DFT results

When ZnO (P63mc) with V on 2.78% of the Zn sites (1.2×10²¹ cm⁻³) (periodic array of neutral dopants, at the undoped r2SCAN lattice, no spin-orbit coupling) is calculated with TASK on r²SCAN geometries (remark: not checked against measurements), the ε̄_d(min) − EV of the V d level in the conduction band, minority spin is 5.34 eV, the bottom of the V d level in the conduction band in the minority-spin channel, referenced to the valence band maximum is 4.93 eV, the top of the minority-spin V d level in the conduction band above the valence band edge is 5.62 eV, the electron occupancy of the spin-down (minority) V d level in the conduction band is 0.0 % and the percentage of the minority-spin V d level in the conduction band residing on the V atom is 71 %.